First-principles data

formula	case	functional	remark	saddle-point energy relative to the isolated reactants [eV]	activation energy from the adsorbed state [eV]
a-SiO₂ with a surface OH coverage of 4.1 per nm²	reaction [C2H2N3]* + HfCp(NMe2)3 → NMe2* + [C2H2N3]Hf(C5H5)(NMe2)2 (HfCp(NMe2)3 = (cyclopentadienyl)tris(dimethylamido)hafnium) at a full inhibitor layer of 1,2,4-triazole (bound by triazole + OH* → C2H2N3* + H2O; 3.4 per nm²), less one molecule per cell,, 1.45 nm² cell	ωB97M-V//r²SCAN+rVV10	not checked against measurements; a higher saddle may lie on the way; an unconfirmed saddle; one patch of a glass that a learned potential made; the slab has a lower form	-0.47	0.57